Within DD-PBE0 on HSE06 geometries, a complex of a carbon atom occupying a nitrogen lattice site and interstitial hydrogen (C_N–Hᵢ) in cubic boron nitride (charge -1, spin 1/2, about Cs symmetry, nucleus: H with 1 N at 1.04 Å and 1 B at 1.39 Å, part of the defect, 1.39 Å from the atom with the most spin) (remark: this charge is never the stable one) is found to have a ¹H Fermi contact coupling of 4.58 MHz, a ¹H anisotropic hyperfine constant b (A∥ = a + 2b) of 25.1 MHz and a spin-up minus spin-down electron count in the atom's Voronoi cell of 0.072 electrons.